First-principles data

La-doped rutile TiO2 with 1 La replacing Ti and 1 interstitial Li per 16 formula units, lowest arrangement found, stress-free, space group P1, the ideal rutile cell's axes a ≤ b by GGA-PBEsol (remark: not checked against measurements; the rutile cell is partly reconstructed; the rutile cell can't hold a distortion that may lower it; the cell is polar, so this may be a frozen ferroelectric's response; undoped rutile TiO2 comes out much too soft; includes local shifts around the defects) → ionic polarization P_ion (nominal charges) 8.8 μC/cm2
rutile TiO2 with 1 Lu for Ti and 1 Ta for Ti in 16 formula units, lowest arrangement found, stress-free, space group Cm, the ideal rutile cell's axes a ≤ b by LDA (remark: not checked against measurements; the rutile cell can't hold a distortion that may lower it; functionals disagree on how polar it is; the cell is polar, so this may be a frozen ferroelectric's response; undoped rutile TiO2 comes out much too soft; includes local shifts around the defects) → ionic polarization P_ion (nominal charges) 1.2 μC/cm2
rutile-structured TiO2 with Ti-site co-substitution of 2 Y and 1 W per 16-f.u. supercell, lowest arrangement found, stress-free, space group P1, the ideal rutile cell's axes a ≤ b by LDA (remark: not checked against measurements; the rutile cell can't hold a distortion that may lower it; the cell is polar, so this may be a frozen ferroelectric's response; undoped rutile TiO2 comes out much too soft; includes local shifts around the defects) → ionic polarization P_ion (nominal charges) 8.0 μC/cm2
rutile (100) TiO2/SnO2 SL, 7 and 1 cation planes in turn, stress-free, space group P2, the ideal rutile cell's axes by GGA-PBEsol (remark: not checked against measurements; the rutile cell can't hold a distortion that may lower it; functionals disagree on whether it's polar; the cell is polar, so this may be a frozen ferroelectric's response; undoped rutile TiO2 comes out much too soft) → ionic polarization P_ion (nominal charges) 11.7 μC/cm2
BaTiO3 in the perovskite structure with 1 Bi and 1 Sc substituting for Ba and Ti, respectively, per 8 f.u., one quasi-random cell, stress-free, space group R3m, pseudocubic axes a ≤ b ≤ c by r2SCAN+rVV10 (remark: not checked against measurements; the cell is polar, so this may be a frozen ferroelectric's response; includes local shifts around the defects) → ionic polarization P_ion (nominal charges) 29.0 μC/cm2
rutile-structured TiO2 with In-for-Ti and F-for-O substitutions (1 and 1, respectively, per 16-f.u. supercell), lowest arrangement found, stress-free, space group Cm, the ideal rutile cell's axes a ≤ b by LDA (remark: not checked against measurements; functionals disagree on how polar it is; the cell is polar, so this may be a frozen ferroelectric's response; undoped rutile TiO2 comes out much too soft; includes local shifts around the defects) → ionic polarization P_ion (nominal charges) 4.6 μC/cm2
8-formula-unit perovskite CaTiO3 cell containing 1 Ga and 1 Ta in place of Ti atoms, lowest arrangement found, stress-free, space group P1, pseudocubic axes a ≤ b ≤ c by r2SCAN+rVV10 (remark: not checked against measurements; the cell is polar, so this may be a frozen ferroelectric's response; includes local shifts around the defects) → ionic polarization P_ion (nominal charges) 3.4 μC/cm2
CaTiO3 in the perovskite structure with 1 Na and 1 Ta substituting for Ca and Ti, respectively, per 8 f.u., one quasi-random cell, stress-free, space group P1, pseudocubic axes a ≤ b ≤ c by r2SCAN+rVV10 (remark: not checked against measurements; the perovskite cell's tilts and polarity may come from its cation order; the cell is polar, so this may be a frozen ferroelectric's response; includes local shifts around the defects) → ionic polarization P_ion (nominal charges) 10.9 μC/cm2